Compound  Symmetry  System  Method  Remark  Result  experiment
Ni4CuAuAl10  C2, monoclinic  -  OFR2  -  DOS near EF (about ±0.4 eV) 0.307 states/eV per atom  -
Co4CuAl5  P4/mmm, tetragonal  (110)-oriented surface, 8.0 Å thin film  MACE-MPA-0 (machine-learned potential)  -  E_surf 1.84 J/m2  -
Ca2Ir2GaSi  P4mm  -  r2SCAN-L  -  DOS near EF (about ±0.4 eV) 0.407 states/eV per atom  -
Ti2Rh  I4/mmm, tetragonal  (001)-oriented surface, 14.5 Å thin film  HSEsol  -  calculated Eg 0.00 eV  bulk Ti2Rh (phase not stated): band gap 0 eV (a metal, no gap)
LaYO2Te  I4mm, tetragonal  (100)-oriented surface, 8.0 Å thin film  GGA-PBEsol  -  valence band maximum below the vacuum level 2.80 eV  -
Al6P2As3Sb  Pm, monoclinic  Si incorporated on the P sublattice (site 2 of 2), substituted fraction x = 1/8  r2SCAN+SOC  doubtful: it includes the strain energy of another functional's geometry  energy of substitution 2.53 eV  -
Zr4Co7Ge6  Im-3m  Ca substituting for Zr, 1 in 8  PET-OMAD-S (machine-learned potential)  -  energy of substitution 1.40 eV  -
CaIr2RhAl4  R-3m, rhombohedral  -  GGA-PBEsol  -  compression modulus 100 GPa  -
Mg3Ga  R-3m, rhombohedral  -  DFT-LDA  -  DOS near EF (about ±0.4 eV) 0.349 states/eV per atom  -
ScSbO4  I41md  Ge substituting for Sb, 1 in 4  vdW-DF-cx  doubtful: it includes the strain energy of another functional's geometry  energy of substitution 0.74 eV  -
RbK2Cl3  Immm, orthorhombic  (010)-oriented surface, 9.5 Å thin film  DFT-LDA  -  conduction band minimum below the vacuum level 1.66 eV  -
Ba2Pt3PdGa4  C222, orthorhombic  -  HSE12  -  DOS near EF (about ±0.4 eV) 0.412 states/eV per atom  -
CoNi2AgAl4  P4/mmm  neutral Ni-on-Ag antisite, 32-atom cell  r²SCAN  doubtful  net spin magnetisation per cell 5.289 Bohr magnetons  -
HfSnGe2O8  Imm2  (010) surface, 9.9 Å film  HSE  -  average distance from each atom to its closest neighbor 1.859 Å; z_max − z_min of the slab's atomic positions 9.364 Å; shortest interatomic distance d_min 1.743 Å  -
V2NbTa2C5  R3m  neutral Nb-on-Ta antisite (site 2 of 2), 40-atom cell, from the pure elements  r2SCAN+SOC  -  formation energy E_f 0.07 eV  -
Ir4Rh6NiPt3  P1, triclinic  -  DFT-LDA  doubtful: it includes the strain energy of another functional's geometry  energy relative to the composition-weighted average of Ir2Rh3Pt2 and Ir2Rh3Ni2 in their C2/m forms 3.253 meV atom⁻¹  -
TaWMo2N4  P-3m1, trigonal  -  rMS-RPBEl  -  DOS near EF (about ±0.4 eV) 0.359 states/eV per atom  -
Cr5B2Ge  I4/mcm  neutral B vacancy, 32-atom cell  SCAN  -  DOS near EF (about ±0.4 eV) 0.935 states/eV per atom  -
BaCaB4F16  C2/m, monoclinic  -  N12-SX  -  calculated Eg 10.50 eV  -
BaPb2Nb2O8  R3m, rhombohedral  -  r²SCAN  -  cell volume per atom 17.0 Å³/atom  -
LaScPd2  P4/mmm  neutral La-on-Pd antisite, 32-atom cell  optB88-vdW  -  DOS near EF (about ±0.4 eV) 0.903 states/eV per atom  -
ordered Cs1.5Rb1.5Bi  P3m1, trigonal  (11-20)-oriented surface, 12.9 Å thin film  GGA-PBEsol  -  E_surf 0.19 J/m2  -
CdHg3SSe3  Amm2, orthorhombic  -  r²SCAN  -  ρ_calc 7.138 g/cm³; average distance from each atom to its closest neighbor 2.622 Å; unit cell dimension a 4.322 Å; lattice parameter b 8.654 Å; lattice constant c 12.23 Å; Cd–neighbour distance averaged over the 4 closest atoms 2.628 Å  -
Zr4TaC4  I4/m, tetragonal  -  HISS  -  DOS near EF (about ±0.2 eV) 0.370 states/eV per atom  -
YPdAs2  C2/m, monoclinic  neutral antisite Y on the Pd sublattice, 32-atom supercell, referenced to the pure elements  TM  doubtful: it includes the strain energy of another functional's geometry  formation energy E_f -1.12 eV  -
SnSi3C2Ge2  Fmm2, orthorhombic  (110)-oriented surface, 9.8 Å thin film  r²SCAN  -  E_surf 0.85 J/m2  -
TaTi2O6  P-31m, trigonal  (11-20)-oriented surface, 5.0 Å thin film  HSE12s  -  max. atomic spin moment ms 0.586 Bohr magnetons  -
La5As4Bi  R-3m, rhombohedral  neutral missing La atom (site 1 of 3), 40-atom supercell, referenced to the pure elements  vdW-DF2  doubtful: it includes the strain energy of another functional's geometry  formation energy E_f 5.64 eV  -
Cs2Li3Br5  C2/m  (010) surface, 6.5 Å film  SOGGA  doubtful: it includes the strain energy of another functional's geometry  E_surf 0.18 J/m2  -
Ti2Al5  I4/mmm, tetragonal  neutral native Al interstitial, periodic cell with 35 atoms  r²SCAN  -  DOS near EF (about ±0.4 eV) 0.598 states/eV per atom  -
Ba3Mg3Au6ZnCd2  C2, monoclinic  -  SevenNet-l3i5 (machine-learned potential)  -  isotropic aggregate VS 1.191 km/s; ΘD (elastic) 134.9 K  -
W2IrCo  P4/mmm, tetragonal  neutral missing Ir atom, periodic cell with 32 atoms  SOGGA11  -  DOS near EF (about ±0.4 eV) 0.761 states/eV per atom  -